First-principles data

| crystal | case | functional | remark | magnetic moment within the Si(NH2)'s atomic spheres (at 65.23 fs) [μB] | magnetic moment within the Si(NH2)'s atomic spheres (at 80.94 fs) [μB] | magnetic moment within the Si(NH2)'s atomic spheres (at 97.44 fs) [μB] |
|---|---|---|---|---|---|---|
| amorphous Si2N2O whose surface holds 1.7 NH2, 3.4 OH and 3.4 NH per square nanometre | recoil ejection of Si(NH2) from the surface, single trajectory, 21.56 eV kick to the whole Si(NH2) group along the outward normal (2 Si-O and 1 Si-N surface bonds, Si 2.33 Å below the topmost atom), 1.18 nm² surface cell at 0 K | r2SCAN molecular dynamics | a learned potential made the glass | 0.04 | 0.14 | 0.17 |